Simulation summary

rhombohedral BiO14Ru4Yb3 (R-3m) by HSE06 hybrid DFT → theoretical band gap 1.12 eV
trigonal IrO6SrTe (P312) by HSE06 hybrid DFT → theoretical band gap 1.75 eV
TlTiVCl6 (C2/c) by HSE06 hybrid DFT → theoretical band gap 2.23 eV
trigonal N3Sc2Y (P-3m1) by HSE06 hybrid DFT → theoretical band gap 0.91 eV
monoclinic K2O4TlY (P2/m) by HSE06 hybrid DFT → theoretical band gap 2.64 eV
tetragonal Cu2KP (I41/amd) by HSE06 hybrid DFT → theoretical band gap 1.41 eV
trigonal EuO6SnTe (P312) by HSE06 hybrid DFT → theoretical band gap 0.20 eV
AgMgVO4 (Pnma) by GW (G0W0 from r2SCAN) → theoretical band gap 4.06 eV
monoclinic O5Te2 (P21) by HSE06 hybrid DFT → theoretical band gap 3.17 eV
orthorhombic Cu2IrS4 (Imma) by HSE06 hybrid DFT → theoretical band gap 0.00 eV
triclinic AlCa4FO19Si4Ti3 (P-1) by HSE06 hybrid DFT → theoretical band gap 4.76 eV
monoclinic F6K3Rh (C2/m) by HSE06 hybrid DFT → theoretical band gap 4.72 eV
orthorhombic PtZr (Pnma) by r2SCAN meta-GGA → theoretical band gap 0.00 eV [experimental value: PtZr (A3): band gap = 0 eV (a metal, no gap)]
monoclinic BaCs2NpSe4 (P2/m) by r2SCAN+rVV10 → theoretical band gap 0.72 eV
tetragonal Be2F7LiNa2 (P-421m) by GW (G0W0 from r2SCAN) → theoretical band gap 12.73 eV
LiLaCd2O4 (Cmcm) by HSE06 hybrid DFT → theoretical band gap 3.08 eV